{"compound": "Cr4InMnS8", "space_group": "F-43m, #216", "method": "DFT-r2SCAN", "centroid of the Mn-projected phonon DOS [cm⁻¹]": 167, "centroid of the In-projected phonon DOS [cm⁻¹]": 126, "centroid of the Cr-projected phonon DOS [cm⁻¹]": 221, "centroid of the S-projected phonon DOS [cm⁻¹]": 257}